Calculated properties

ωB97M-V//r²SCAN+rVV10 run on amorphous HfO2 with 6.7 OH per nm², reaction O-[C5H10F3Si]* + Hf(NMe2)4 → O-Hf(NMe2)3* + [C5H10F3Si]NMe2 (Hf(NMe2)4 = tetrakis(dimethylamido)hafnium) at a full inhibitor layer of (dimethylamino)dimethyl(3,3,3-trifluoropropyl)silane (bound by SiMe2(C2H4CF3)(NMe2) + H* → SiC5H10F3* + C2H7N; 1.7 per nm²), 1.19 nm² cell (remark: not checked against measurements; one patch of a glass that a learned potential made; other bonds change too) finished: reaction energy (from the separated reactants to the adsorbed products) = -0.91 eV, reaction energy (from the separated reactants to the separated products) = -0.22 eV